Computed values

Pca2₁ HfO2 with 6.25% Eu on cation sites, compensated by vacancies on 1.56% of O sites, stress-free, one quasi-random Hf30Eu2O63 cell
functional: r²SCAN
remark: not checked against measurements
B_VRH: 209 GPa
Hill-averaged shear modulus: 106 GPa

freestanding rutile-type SnO2 (P42/mnm) nanosheet with (101) faces and a thickness of 6 cation layers, with 1 × (3 O replaced by 2 N) on each face per 27 Å² cell
functional: r²SCAN+rVV10
remark: not checked against measurements
mean bond length of N bound to 4 cations (inside the film): 2.08 Å
mean Bader charge of N bound to 4 cations (inside the film): -1.60 e